First-principles data

monoclinic V3Al3N8 (Pm), +1% biaxial strain in the (100) plane; DFT (PBEsol); maximum first-shell bond length around vanadium: 2.162 Å; strain along the (100) plane normal: -0.873 %
orthorhombic NbVO4 (Cmmm), +3% biaxial strain in the (001) plane; r2SCAN meta-GGA; maximum first-shell bond length around vanadium: 2.107 Å; strain along the (001) plane normal: -3.656 %